DFT results

With r2SCAN molecular dynamics, we obtain for the recoil ejection of SiO from the surface of H-terminated Si0.5Ge0.5(100)-(2×1), one H per dimer atom, with added O at 6.5 nm⁻² (single trajectory, E_recoil = 17.73 eV, SiO with its bridging ligands kicked collectively along the outward normal, 1 Si–Ge + 2 Si–O + 1 O–Si bonds to the surface, Si depth 2.45 Å below the top atom, cell area 1.22 nm², 0 K) a force pulling the SiO back (at 6.22 fs) of 8.20 eV/Å, a force pulling the SiO back (at 13.17 fs) of 8.42 eV/Å, a force pulling the SiO back (at 21.6 fs) of 6.47 eV/Å, a force pulling the SiO back (at 32.1 fs) of 4.22 eV/Å, a force pulling the SiO back (at 44.1 fs) of 2.11 eV/Å and a force pulling the SiO back (at 61.56 fs) of 1.28 eV/Å.